Calculated properties

- YCl, two-dimensional structure, +2.4% biaxial strain in its plane: PBEsol+SOC vacuum work function 4.58 eV
- Cd2SnGeS4, two-dimensional structure: LDA (remark: doubtful) vacuum work function 4.38 eV
- ordered ReSe0.5S1.5, two-dimensional structure: LDA (remark: doubtful) vacuum work function 4.52 eV
- Ta2Se3S, sheet: PBE (remark: doubtful) vacuum work function 5.54 eV
- ZrHfSe2Te2, two-dimensional structure, on the lattice of ZrTiSe2Te2: WC (remark: doubtful) vacuum work function 4.80 eV
- LuNbS6, sheet, +3% uniaxial strain in its plane, at right angles to a shortest lattice vector, other dimensions held: PBE vacuum work function 5.76 eV
- TaSe2, two-dimensional structure: PBEsol vacuum work function 5.43 eV
- TaWSe4, sheet, +2.25% biaxial strain in its plane: PBEsol vacuum work function 5.41 eV
- WPtTe4, two-dimensional structure: MS2 vacuum work function 4.27 eV
- ordered FeSe0.5Te0.5, two-dimensional structure: PBE (remark: doubtful) vacuum work function 4.92 eV
- GeBiGaTe4, sheet: HSE06 (remark: doubtful: this k-mesh is coarse for a metal) vacuum work function 5.08 eV
- GeBiInTe4, two-dimensional structure: PBEsol (remark: doubtful) vacuum work function 5.02 eV
- AlVSe2Te2, two-dimensional structure: HSEsol (remark: doubtful: this k-mesh is coarse for a metal) vacuum work function 5.45 eV
- TiTe2, two-dimensional structure: HSE06 (remark: doubtful: this k-mesh is coarse for a metal) vacuum work function 4.78 eV
- Sr2FeO2I2, two-dimensional structure: PBE vacuum work function 3.77 eV
- Fe2STe, sheet, +4.8% uniaxial strain in its plane, at right angles to a shortest lattice vector: MS2 (remark: doubtful) vacuum work function 4.45 eV
- LuLaTe6, two-dimensional structure, +2.4% biaxial strain in its plane: PBEsol vacuum work function 5.11 eV
- In2PbGeI2, two-dimensional structure: HSEsol (remark: doubtful: this k-mesh is coarse for a metal) vacuum work function 5.08 eV
- Nb4S3O5, sheet: PBEsol (remark: doubtful) vacuum work function 6.31 eV
- MoReS4, two-dimensional structure: PBEsol vacuum work function 4.53 eV
- FeSe, two-dimensional structure: PBEsol (remark: doubtful) vacuum work function 4.41 eV
- HfMoS4, two-dimensional structure: revTPSS vacuum work function 6.20 eV
- MoReSe3S, two-dimensional structure: PBEsol vacuum work function 4.28 eV
- Nb2Mo2S5Se3, sheet, +2% biaxial strain in its plane: PBE vacuum work function 5.81 eV